Simulation summary

Calculations on SnC5Si2 [Cm] with PET-OMat-S (machine-learned potential) yield a B0 of 177 GPa. Calculations on C4HfSr [No. 12] with PBEsol yield a ρ of 6.484 g/cm³, an average nearest-neighbour interatomic distance of 1.688 angstrom, a lattice parameter a of 7.304 angstrom, a lattice parameter b of 3.513 angstrom, a cell parameter along the c axis of 7.097 angstrom and a conventional unit cell angle β of 117.9 deg. With PBE, we obtain for O6Pb2SnTi [No. 25] a ρ of 8.182 g/cm³, an average nearest-neighbour interatomic distance of 2.063 angstrom, a lattice parameter a of 4.029 angstrom, a lattice parameter b of 7.997 angstrom, a cell parameter along the c axis of 4.265 angstrom and an average distance from the Pb site to its 12 nearest neighbors of 2.929 angstrom. Calculations on Hf2S8TiZr [No. 21] with HSE06 yield a calculated VBM–CBM gap of 0.91 eV.